Pd$_{3}$Al [I4/mcm]; EAM (force field) (remark: doubtful; without LO-TO splitting); highest optical phonon frequency at Γ: 277 cm⁻¹
La2Pd6B [R-3m]; GGA-PBEsol (remark: without LO-TO splitting); highest optical phonon frequency at Γ: 530 cm⁻¹
LaZr$_{2}$Ir$_{2}$ [I4/mmm]; GGA-PBEsol (remark: without LO-TO splitting); highest optical phonon frequency at Γ: 231 cm⁻¹
Cd$_{3}$HgS$_{3}$Se [Cm]; Stillinger-Weber (force field) (remark: without LO-TO splitting); highest optical phonon frequency at Γ: 368 cm⁻¹